Simulation summary

DFT-LDA run on AsNb3Te3 (space group #176), Ge substituting for As (Ge_As), site fraction 1/6 finished: density of states within about 0.4 eV of the Fermi energy = 0.460 states/eV per atom
HISS run on AuSb4Sn5 (space group #139) finished: theoretical electronic band gap = 0.00 eV
r2SCAN meta-GGA run on AgHfInS3(010) surface (space group #63), 7.5 Å thin film finished: theoretical electronic band gap = 0.81 eV
rev-vdW-DF2 run on Pd2Pt3(110) surface (space group #139), 7.8 Å thin film (remark: doubtful: it includes the strain energy of another functional's geometry) finished: specific surface energy = 2.12 J/m^2
EAM (force field) run on Al2CoCu2 (space group #139) finished: mean atomic volume = 13.7 Å³ per atom
PET-OMat-S (machine-learned potential) run on Al4CoPt3 (space group #229) finished: compression modulus = 175 GPa
DFT (PBEsol) run on CrNiPt6 (space group #123), neutral Pt vacancy defect (Vac_Pt) (next to 4 Ni and 8 Pt), 32-atom supercell, referenced to the pure elements (remark: doubtful) finished: E_form = 1.78 eV
DFT (PBEsol) run on Co3AuSn2 (space group P-3m1), (10-10) surface, 7.5 Å film finished: density of states within about 0.2 eV of the Fermi energy = 1.124 states/eV per atom, degree of spin polarisation around E_F = -57.37 %, highest spin moment of any atom = 1.590 Bohr magnetons
r2SCAN meta-GGA run on LaPtSn2 (space group P21/m), Al substituting for Sn (site 1 of 3), 1 in 16 finished: substitution energy = -0.27 eV
vdW-DF3-opt1 run on MgZn3Se4 (space group I-42m), Hg substituting for Zn (site 1 of 2), 1 in 12 finished: theoretical largest E_g near the Fermi energy = 1.214 eV, theoretical energy separation between the highest filled and lowest empty states = 1.214 eV
DFT (PBEsol) run on GeNTi2(11-20) surface (space group #166), 7.5 Å thin film finished: E_vac − E_F = 3.42 eV
HSE06 hybrid DFT run on Co5Rh4(110) surface (space group #139), 10.8 Å thin film (remark: doubtful: it includes the strain energy of another functional's geometry) finished: specific surface energy = 1.84 J/m^2
MS-B86bl run on La2O (space group P4/mmm) finished: density of states within about 0.4 eV of the Fermi energy = 0.887 states/eV per atom
DFT (PBEsol) run on CaRuO3 (space group Pnma), (001) surface, 10.6 Å film finished: density of states within about 0.2 eV of the Fermi energy = 0.502 states/eV per atom, degree of spin polarisation around E_F = -3.93 %
r2SCAN meta-GGA run on Ge5PbSSe5 (space group #6) finished: lattice parameter along the a axis = 6.871 Å, b-axis lattice constant = 3.951 Å, c lattice constant = 10.77 Å, crystal density = 5.663 g/cm3, average nearest-neighbour interatomic distance = 2.626 Å, Pb–neighbour distance averaged over the 6 closest atoms = 3.063 Å
DFT (PBEsol) run on Ru2Ta3W(001) surface (space group #74), 13.4 Å thin film finished: specific surface energy = 3.02 J/m^2
DFT (PBEsol) run on AuBaNiSn2 (space group #129) (remark: without LO-TO splitting) finished: highest-frequency Γ mode without LO–TO splitting = 198 cm^-1
DFT (PBEsol) run on PdZn2Zr3 (space group #123) finished: density of states within about 0.4 eV of the Fermi energy = 0.769 states/eV per atom
r2SCAN meta-GGA run on Lu2Te3 (space group #70), neutral H interstitial defect (H_i), 40-atom simulation cell finished: maximum change in position of a host atom = 0.336 Å
DFT (PBEsol) run on N6Sc8Zr (space group #148) finished: compression modulus = 133 GPa
HSE06 hybrid DFT run on TiNiAl2 (space group P4/mmm), (110) surface, 4.0 Å film finished: E_vac − E_F = 4.34 eV
DFT (PBEsol) run on Ni3PtSi4 (space group #11), Sn substituting for Si (Sn_Si) (next to 6 Ni and 2 Si), site fraction 1/16 finished: substitution energy = 1.02 eV
DSH run on O11SrTa4 (space group #182), Sc substituting for Ta (Sc_Ta) (site 1 of 2), site fraction 1/8 finished: theoretical largest E_g near the Fermi energy = 4.410 eV, theoretical energy separation between the highest filled and lowest empty states = 1.482 eV, total spin magnetic moment of the cell = 2 Bohr magnetons, highest spin moment of any atom = 0.602 Bohr magnetons
DFT (PBEsol) run on MgO6Zn5 (space group #115), Ni substituting for Zn (Ni_Zn) (site 1 of 3), site fraction 1/20 (remark: doubtful: the moment doesn't fit the electron count, so bands are partly filled on this k-mesh) finished: total spin magnetic moment of the cell = 2.127 Bohr magnetons, highest spin moment of any atom = 1.546 Bohr magnetons